Simulation summary

| formula | space group | method | result |
|---|---|---|---|
| BaLa3Mn4O12 | Im-3m | r2SCAN+U | NN Mn–O separation 1.95 angstrom; NN La–O separation 2.69 angstrom; NN Ba–O separation 2.83 angstrom |
| Cs2SnSb2S6 | P-3 | r²SCAN | electronic band gap at the r2SCAN level without SOC 1.50 eV |